Simulation summary

crystal  system  theory  remark  work of cleaving inside the MoSi2, leaving its interfacial layer attached [J m⁻²]
coincidence interface of tetragonal MoSi2(110) with bcc Ta(110)  near-coincidence match 3:7, rotated through 24.7°, Ta layer strained in plane by 1.4% and -3.1%  RPBE  not checked against measurements; an idealized interface  3.43
coincidence interface of tetragonal MoSi2(110) with Ta-terminated WC-type TaN(0001)  domain-matched at 4:9 surface unit cells, 0.1° twist, TaN carrying strains of 2.8% and 2.5%  r2SCAN+rVV10  not checked against measurements; an idealized interface  4.34